First-principles data

| formula | symmetry | case | theory | remark | surface energy σ [J m⁻²] |
|---|---|---|---|---|---|
| Au₄Nb | I4/m, #87 | (110) face, 9.0 Å slab | MACE-MPA-0 (machine-learned potential) | - | 1.0 |
| GeMg₂O₈Sn₂ | C2/m, #12 | (100) face, 10.0 Å slab | HISS | doubtful: it includes the strain energy of another functional's geometry | 0.8 |
| TlSe-type In₀.₅Ga₀.₅Se | - | (100) face, 12.2 Å slab | r²SCAN+SOC | doubtful: it includes the strain energy of another functional's geometry | 0.2 |
| Ag₂AlSe₄Sr | I222, #23 | (001) face, 7.8 Å slab | DFT (PBEsol) | - | 0.4 |